PBEsol on HSE06 geometries run on diamond (C), oxygen–nitrogen complex (O(C)–N(C)), charge 0, spin 1/2, about Cs symmetry, nucleus: C with 4 C at 1.53 to 1.55 Å, 2.33 Å from the atom with the most spin finished: carbon-13 contact hyperfine coupling = 26.7 MHz, ¹³C anisotropic hyperfine parameter b (A∥ = a + 2b) = 2.78 MHz, site spin magnetisation (Voronoi-cell integration) = 0.026 electrons
r²SCAN on HSE06 geometries run on 4H-SiC, carbon–carbon complex (C(i)–C(Si)), 4H polytype, charge -1, spin 1/2, on the quasi-cubic site of Si, about Cs symmetry, nucleus: C with 1 C at 1.58 Å and 3 Si at 1.84 to 1.94 Å, 2.4 Å from the atom with the most spin, mean of 2 alike (remark: in a test radical the isotropic part was over 25% off the all-electron value) finished: carbon-13 contact hyperfine coupling = 48.5 MHz, ¹³C anisotropic hyperfine parameter b (A∥ = a + 2b) = 4.08 MHz